crystal; space group; theory; magnetization M [μ_B/atom]
ordered ScIn1.5Al1.5S6; P312; r2SCAN; 0.0
Ca2Ru2O7; Fd-3m; r2SCAN; 0.0
HfTaCN; R3m; r2SCAN; 0.0
SnMnN2; Pna2_1; HSE06; 0.0